With PBE0-D3(BJ)//ωB97X-D3(BJ), we obtain for the gas-phase ion-pair formation e⁻ + Ru(EtCp)Et(CO) → Ru(EtCp)Et⁻ + CO⁺ + e⁻ (remark: not checked against measurements) a reaction threshold energy from thermochemistry at 0 K of 15.95 eV.